{"compound": "PdRuSc2", "space_group": "P4/mmm", "system": "with the lattice vectors of Sc2RuNi", "method": "DFT (r2SCAN)", "remark": "doubtful: differences from other cells or methods may come from unequal k-meshes, smearings or other settings", "lowest Γ-point phonon frequency excluding acoustic modes (imaginary reported as negative) [1/cm]": 143.3}
{"compound": "ZnCaOS", "space_group": "P6_3mc", "method": "MACE-MPA-0 (machine-learned potential)", "atomic volume [A^3/atom]": 17.7}
{"compound": "Sn2In3GeSb3", "space_group": "R3", "method": "vdW-DF3-opt1", "DOS within ~0.4 eV of E_F [states/eV per atom]": 0.390, "mixing energy relative to InSnSb and InGeSb in the P3m1 structure [meV per atom]": 6.522}
{"compound": "RuCu2Al", "space_group": "F-43m", "method": "TM", "formation enthalpy [eV/atom]": -0.15}